DFT results

When a neutral Se-on-Pb antisite (Se$_{\mathrm{Pb}}$) (site 2 of 3) in Pb$_{3}$SnSSe$_{3}$ (space group R3m, #160) (32-atom cell, from the pure elements) is calculated with GGA-PBEsol, the formation energy E$_{f}$ is 2.26 eV.
When a neutral vacant N site (Va$_{\mathrm{N}}$) in Zr$_{6}$NO (space group R-3, #148) (32-atom cell, from the pure elements) is calculated with r²SCAN, the formation energy E$_{f}$ is 4.11 eV.
We ran HSE on a neutral vacant O site (Va$_{\mathrm{O}}$) (site 2 of 4) in ScCu$_{4}$Ga$_{3}$O$_{8}$ (space group P2/m, #10) (32-atom cell, from the pure elements) (remark: doubtful: it includes the strain energy of another functional's geometry) and found that its formation energy E$_{f}$ is 4.88 eV.
We ran GGA-PBEsol on a neutral Sb vacancy (site 2 of 2) in In2PSb (space group Ima2) (32-atom cell, from the pure elements) and found that its formation energy E$_{f}$ is 1.56 eV.
When a neutral Ni vacancy (site 3 of 3) in Ni3Si (space group I4/mmm) (32-atom cell, Ni-rich) is calculated with rMS-RPBEl (remark: doubtful: it includes the strain energy of another functional's geometry), the formation energy E$_{f}$ is 1.09 eV.
We ran HSE on a neutral vacant Nb site (Va$_{\mathrm{Nb}}$) in NbNi$_{2}$ (space group I4/mmm, #139) (27-atom cell, Ni-rich) (remark: doubtful: it includes the strain energy of another functional's geometry) and found that its formation energy E$_{f}$ is 3.64 eV.
We ran LDA on neutral interstitial O (O$_{\mathrm{i}}$) in ordered In$_{0.625}$Ga$_{0.375}$P (space group Cm, #8) (32-atom cell, from the pure elements) (remark: doubtful: it includes the strain energy of another functional's geometry) and found that its formation energy E$_{f}$ is -2.09 eV.
We ran GGA-PBEsol on a neutral vacant Zr site (Va$_{\mathrm{Zr}}$) (site 3 of 3) in Zr$_{3}$Ta$_{3}$Al$_{2}$C$_{4}$ (space group P3m1, #156) (36-atom cell, from the pure elements) and found that its formation energy E$_{f}$ is 6.26 eV.
We ran MS-PBEl on a neutral Sb-on-Sc antisite (Sb$_{\mathrm{Sc}}$) (site 2 of 2) in Sc$_{4}$C$_{2}$SbTe (space group P-6m2, #187) (32-atom cell, from the pure elements) (remark: doubtful: it includes the strain energy of another functional's geometry) and found that its formation energy E$_{f}$ is 3.40 eV.
When a neutral N vacancy (next to 3 Ge and 1 Zn) in ZnGeN2 (space group R3m) (28-atom cell, from the pure elements) is calculated with PBEsol+D3 (remark: doubtful: it includes the strain energy of another functional's geometry), the formation energy E$_{f}$ is 3.00 eV.
When a neutral Cu-on-Ga antisite (Cu$_{\mathrm{Ga}}$) in MnCu$_{2}$Ga (space group P4/mmm, #123) (32-atom cell, from the pure elements) is calculated with MACE-MPA-0 (machine-learned potential), the formation energy E$_{f}$ is 0.69 eV.
When a neutral vacant Zr site (Va$_{\mathrm{Zr}}$) (11-fold site) in Zr$_{6}$VSb$_{2}$ (space group P31m, #157) (27-atom cell, from the pure elements) is calculated with HSE (remark: doubtful: it includes the strain energy of another functional's geometry), the formation energy E$_{f}$ is 2.90 eV.
When a neutral vacant N site (Va$_{\mathrm{N}}$) (site 4 of 6) in Zr$_{2}$Ti$_{3}$NbN$_{6}$ (space group Pmm2, #25) (48-atom cell, from the pure elements) is calculated with r²SCAN, the formation energy E$_{f}$ is 2.87 eV.
We ran vdW-DF3-opt1 on a neutral Sn-on-Si antisite (Sn$_{\mathrm{Si}}$) (site 7 of 7) in Sn$_{8}$Si$_{7}$C (space group P1, #1) (32-atom cell, from the pure elements) (remark: doubtful: it includes the strain energy of another functional's geometry) and found that its formation energy E$_{f}$ is 0.24 eV.
We ran r2SCAN+SOC on a neutral vacant Sb site (Va$_{\mathrm{Sb}}$) in In$_{3}$SbSe$_{2}$ (space group I4/mmm, #139) (30-atom cell, from the pure elements) and found that its formation energy E$_{f}$ is 1.04 eV.
We ran rVV10 on a neutral Ta-on-Sc antisite (Ta$_{\mathrm{Sc}}$) in ScTaO$_{4}$ (space group P2/m, #10) (24-atom cell, from the pure elements) and found that its formation energy E$_{f}$ is 4.31 eV.
We ran TM on neutral interstitial O (O$_{\mathrm{i}}$) in Ag$_{14}$GaGe (space group Amm2, #38) (32-atom cell, from the pure elements) (remark: doubtful: it includes the strain energy of another functional's geometry) and found that its formation energy E$_{f}$ is -1.10 eV.
When a neutral vacant Al site (Va$_{\mathrm{Al}}$) (4-fold site) in ZnAl$_{5}$S$_{8}$ (space group I-4m2, #119) (28-atom cell, from the pure elements) is calculated with BEEF-vdW (remark: doubtful: it includes the strain energy of another functional's geometry), the formation energy E$_{f}$ is 0.04 eV.
We ran GGA-PBEsol on a neutral Pt-on-Pd antisite (Pt$_{\mathrm{Pd}}$) in Pt$_{4}$PdAu (space group P4/mmm, #123) (24-atom cell, from the pure elements) and found that its formation energy E$_{f}$ is 0.00 eV.
When a neutral Zn-on-Ti antisite (Zn$_{\mathrm{Ti}}$) in Ti$_{3}$Ir$_{2}$Zn$_{3}$ (space group P-62m, #189) (24-atom cell, from the pure elements) is calculated with HSE (remark: doubtful: it includes the strain energy of another functional's geometry), the formation energy E$_{f}$ is 1.21 eV.
We ran PET-OMat-S (machine-learned potential) on a neutral vacant Y site (Va$_{\mathrm{Y}}$) in Ca$_{3}$YPt$_{4}$ (space group I4/mmm, #139) (32-atom cell, from the pure elements) and found that its formation energy E$_{f}$ is 4.21 eV.
We ran r²SCAN on a neutral Co vacancy (4-fold site) in Co9B2Si4 (space group I-42m) (30-atom cell, from the pure elements) and found that its formation energy E$_{f}$ is 1.43 eV.
When a neutral vacant Ga site (Va$_{\mathrm{Ga}}$) (site 1 of 2) in ordered LaGa$_{0.8}$Al$_{0.2}$ (space group P4/mmm, #123) (40-atom cell, from the pure elements) is calculated with HSE (remark: doubtful: it includes the strain energy of another functional's geometry), the formation energy E$_{f}$ is 1.42 eV.
When a neutral As vacancy (site 8 of 8) in In3Ga5As8 (space group P1) (32-atom cell, from the pure elements) is calculated with HSE (remark: doubtful: it includes the strain energy of another functional's geometry), the formation energy E$_{f}$ is 3.21 eV.